DFT results

When the rubidium iron titanium oxide RbFeTiO4 [#150] is calculated with r2SCAN+U, the E_form is -2.42 eV/atom.